Calculated properties

Within PBEsol on HSE06 geometries, Al on Hf's site next to interstitial Li in monoclinic HfO2 [P21/c] (charge +1, spin 1/2, about C1 symmetry, nucleus: Li with 5 O at 1.88 to 2.08 Å, 1 Al at 2.41 Å and 2 Hf at 2.76 to 2.84 Å, part of the defect, 1.92 Å from the atom with the most spin) is found to have an isotropic hyperfine constant a(⁷Li) of -2.06 MHz, an axial component b of the ⁷Li hyperfine tensor (A∥ = A_iso + 2b) of 1.71 MHz, an e²qQ/h for ⁷Li of 0.17 MHz and a ∫(ρ↑ − ρ↓) dV over the atom's Voronoi cell of -0.003 electrons.
An O atom (bonded to 3 Ga; 3.26 Å from the defect) at interstitial H (charge +1; as a hydroxyl; nearest metals Ga at 2.4 Å, Ga at 2.5 Å, Ga at 2.7 Å, Ga at 3.0 Å and Ga at 3.5 Å) in non-crystalline Ga2O3 was studied in DFT-r2SCAN (remark: such values missed their lab check; a learned potential made the glass; includes a lasting rearrangement of the glass), where its ¹⁷O quadrupolar coupling constant C_Q equals 4.62 MHz and its η (EFG) equals 0.41.
Within TASK on r²SCAN geometries, MgZnO2 (Pmc21) with Ge on 6.25% of the Zn sites (1.3×10²¹ cm⁻³) (ordered alloy, periodic array of neutral dopants, at the undoped r2SCAN lattice, site symmetry m, no spin-orbit coupling) (remark: not checked against measurements; another form is close in energy, and other methods may prefer it) is found to have a dopant-induced VB edge shift (host-core reference) of 0.008 eV, a spectral weight retained by the valence band edge of 80 % and a Ge character of the VBM of 0.0 %.
Within rev-vdW-DF2, the band of the O-H stretch of OH bonded to Hf and Si (one mode per cell) at the reacting site after the step O-HfBr3* + H2O → O-HfBr2(OH)* + HBr (earlier: HfBr4 binds at O-H and loses Br as HBr) on hydroxylated α-cristobalite SiO2(101) (single silanols, 4.9 OH/nm²) (computational cell 1.6 nm² in area) (remark: not checked against measurements; the product may have lower forms) is found to have an infrared intensity per cell for polarization perpendicular to the surface of 10 km/mol.
Within r²SCAN on r²SCAN+rVV10 geometries, HfS2 (P-3m1) with Cl on 1.04% of the S sites (3.1×10²⁰ cm⁻³) (bulk layered crystal, periodic array of neutral dopants, at the undoped r2SCAN+rVV10 lattice, no spin-orbit coupling) (remark: not checked against measurements) is found to have an E_F − E_C (undoped host with the same number of electrons in jellium) of 0.075 eV.
H2O* → OH* + H* on Mo(321) precovered with 2.7 CH2CHCH2/nm² (slab area 1.11 × 10⁻¹⁴ cm² per cell) was studied in rev-vdW-DF2 (remark: this method missed its lab check on clean surfaces' barriers), where its activation energy of the reverse reaction from the separately adsorbed products equals 1.99 eV and its change in apparent activation energy relative to the clean surface, both measured from the gas phase equals 0.18 eV.
fluorine-doped cubic-phase SrTiO3 (Pm-3m) (F on 1.23% of O sites, 6.2×10²⁰ F atoms per cm³) (periodic charge-neutral doping, pristine r2SCAN lattice constants, SOC not included) was studied in LAK on r²SCAN geometries (remark: the same calculation in HSE06 missed its lab check; forms that distort the whole host were lower), where its calculated E_g(charged) − E_g(neutral) for the undoped host with as many extra electrons in jellium equals 0.053 eV, its electron optical effective mass (undoped host, same electron concentration, jellium background) equals 0.750 m₀ and its bare plasma energy of the jellium-doped host at the same electron density equals 1.07 eV.
Within HSE06 ΔSCF on r²SCAN+rVV10 geometries, a surface Al atom (bonded to 3 N, and to N of the adsorbate; 0.1 Å above the adsorbate-free surface's top heavy atom) beside reacted HfCp(NMe2)3 (split into C9H17HfN2 (on Al and N) and C2H6N (on Al)) on clean AlN(10-10) surface (adsorbate coverage of 0.59 per nm²) (remark: its lab check passed, but had no case like this; its calibration, in a metal, may not carry over; other products may be lower) is found to have an Al 2p3/2 binding energy (referenced to the vacuum level of the adsorbate-free surface, calibrated to one measured line) of 77.13 eV.
Silver substituting for hafnium in 1T-HfS2 [P-3m1] (atoms exchanged with reservoirs of the pure elements) was studied in DFT-HSE06 (remark: a lower state may be missing; a hybrid suits this metal reservoir poorly; not checked against measurements), where its midgap formation energy equals 7.10 eV, its energetically most favorable charge state, Fermi level halfway between VBM and CBM equals -2 e, its defect formation energy at the valence band maximum (q = -2) equals 8.96 eV and its defect formation energy at the valence band maximum (q = -3) equals 10.50 eV.
The recoil ejection of H2O from the surface of GaN(0001):OH(0.75 ML)+H2O(0.25 ML) on top Ga atoms (H2O recoiling as a unit along the outward normal, bound to the surface by 1 O–Ga bond, its O initially 0.52 Å below the uppermost atom, 1.05 nm² supercell at 0 K) was studied in HSE06 on r²SCAN geometries (remark: not checked against measurements), where its unrelaxed removal energy of neutral H2O (all atoms fixed) equals 2.50 eV.
the HF2⁻/NH4⁺ etching of the Ge-H bond of the GeH(SiH3)2-H cluster (model for SiGe) in water (3 extra explicit H2O, [preassociated etchant] = 1 M, direct route, no adduct) was studied in ωB97M-V/SMD//B3LYP-D4 (remark: this method missed its lab check), where its G(reactant complex) − G(separated reactants) at 25 °C equals 26.4 kJ/mol, its G(TS) − ΣG(isolated reactants) at 25 °C for Ge–F formation and Ge–H scission with H transfer equals 132.9 kJ/mol and its Gibbs energy ΔG of the post-reactive complex relative to the reactants at infinite separation (25 °C) equals 19.4 kJ/mol.
Within DFT-r2SCAN, an In atom (bonded to 6 O at 2.11 to 2.31 Å) in non-crystalline In-Ga oxide of metal composition In:Ga = 2:1 (quenched sample no. 5, free of defects) (remark: such values missed their lab check, which had only other elements; a learned potential made the glass) is found to have a QCC C_Q for In-115 of 168 MHz and a η (EFG) of 0.24.
Ti at the Σ11 (332)[1-10] symmetric tilt grain boundary in fcc Cu (substituting for Cu, 0.83 solute atoms per nm²) was studied in LAK + Landauer transport (remark: the same calculation in r2SCAN missed its lab check on pure metals' clean boundaries; may not be converged), where its Δγ_GB (specific resistance change from the clean GB) equals 0.101 fΩ m², its AR equals 0.287 fΩ m², its mean electron reflection probability equals 24.3 % and its area-normalised Landauer conductance, G/A equals 0.8475 ×10¹⁵ S/m².
Within r²SCAN + T-matrix and Boltzmann transport, iron in an interstitial position in cubic BN (+1 charge state with 1 unpaired e⁻, excluding scattering by free carriers) (remark: this method missed its lab check on dopants that give free carriers; the defect's scattering is probably a little low; leaves out scattering by the defect's spin or reorientation; rough, as an atom is too loosely held to be harmonic) is found to have a threshold defect concentration (10% decrease in lattice thermal conductivity κ_lat, 300 K) of 1e+18 per cm³ and a threshold defect concentration (50% decrease in lattice thermal conductivity κ_lat, 300 K) of 1.5e+19 per cm³.
Co at the Σ9 (114)[1-10] symmetric tilt boundary in face-centred cubic Ir (occupying Ir lattice sites, 3.19 solutes per nm²) was studied in DFT (LDA) (remark: a lower structure may exist), where its μ(Co solute) equals 1.04 Bohr magnetons.
Within r²SCAN+rVV10, tetragonal (P4mm) PbZr0.5Ti0.5O3(001) sandwiched between short-circuited Al(001) electrodes (16 cation planes thick, ending in (Zr,Ti)O2 below and PbO above, ordered alloy, fcc Al strained to fit the film, abrupt single-domain model, polarized away from the top interface, planes counted from the interface that the polarization points away from) (remark: not checked against measurements) is found to have a g(E_F) for cation layer 13 of 0.00020 per eV per cation, a g(E_F) for cation layer 14 of 0.0020 per eV per cation, a g(E_F) for cation layer 15 of 0.012 per eV per cation and a g(E_F) for cation layer 16 of 0.15 per eV per cation.
Fe-doped 2H-WSe2 (P63/mmc) with 4.17% of W sites substituted (6.7×10²⁰ cm⁻³) (bulk layered structure, periodic neutral dopants, host r2SCAN+rVV10 lattice, Wyckoff site symmetry -6m2, SOC off) was studied in LAK on r²SCAN+rVV10 geometries (remark: not checked against measurements; another form is close in energy, and other methods may prefer it; the valence band edge is ill-defined), where its doping-induced energy shift of the lowest VBM sublevel, majority spin equals -0.175 eV, its majority-spin VB edge spectral weight in the lowest split component equals 69 %, its shift of the second-lowest majority-spin VBM-derived level upon doping equals 0.692 eV and its majority-spin spectral weight of the second-lowest level of the split valence band edge equals 27 %.
O2 on the clean TiO2-terminated tetragonal SrTiO3(001) surface (associative (non-dissociative) adsorption at 0.83 nm⁻²) was studied in rev-vdW-DF2//r²SCAN+rVV10 (remark: not checked against measurements; the real surface's reconstruction is left out), where its E_ads (negative for stable adsorption) equals -0.18 eV.
An ordered monolayer of the thiol C6H5F9S (R-SH → RS* + H*, R = 1H,1H,2H,2H-perfluorohexyl, H* on a surface anion) on clean wz-ZnO(10-10) surface (surface density 1.99 molecules per nm², 1 in each cell) was studied in rev-vdW-DF2 (remark: not checked against measurements), where its energy change per molecule on reaction of the gas with the uncoated surface (negative if energy is released) equals -2.47 eV and its area-normalized reaction energy with respect to the uncoated substrate and the vapor (negative values favorable) equals -4.9 eV/nm².
Within r²SCAN with HSE06 band edges, ruthenium in an interstitial position in cubic ordered Ga0.25Al0.75P [P-43m] (alloy with an ordered atomic arrangement) (remark: a lower state may be missing; a further charge may be stable) is found to have a highest thermodynamically stable charge state of 2 e.
Ni_i at the P-terminated core of the 30° Shockley partial in cubic InP [F-43m] (Burgers vector 1/6⟨112⟩, line along ⟨110⟩, glide plane (111), core structure: glide set, with its core atoms paired along the line, one defect per 16.7 Å of line) was studied in DFT-r2SCAN (remark: this method missed its lab check in Si), where its binding energy to the dislocation in charge state 0 (positive = attractive) equals 0.82 eV.
Within DFT-PBEsol, the band of the S-H stretch of hydrogen-bonded SH2 bonded to Zn (one mode per cell) at the reacting site before the step S-H* + SiMe3(NMe2) → S-SiMe3* + HNMe2 on zinc-blende ZnS(110), with one H2S for each top Zn, a third of them split into SH and H (1.2 nm² cell) (remark: not checked against measurements) is found to have an infrared intensity per cell for polarization perpendicular to the surface of 40 km/mol.
A Zn atom (bonded to 4 O at 1.84 to 2.46 Å) in non-crystalline Ga-Zn oxide of metal composition Ga:Zn = 1:5 (quenched sample no. 4, free of defects) was studied in HSE06 on r²SCAN geometries (remark: such values missed their lab check; a learned potential made the glass), where its C_Q(⁶⁷Zn) equals 48.0 MHz.
Within HSE06 on r²SCAN+rVV10 geometries, HfO2:Gd (Pca2₁, 6.25% cation-site substitution, 1.56% of O sites vacant for charge balance) ((001) epitaxial film, 0% biaxial strain, alloy modeled by one Hf30Gd2O63 SQS, polarization reversal of 32 formula units along the lowest path found without constraints) (remark: not checked against measurements; the path passes a structure below both polar states) is found to have a switching barrier E_b of 34.7 meV per formula unit.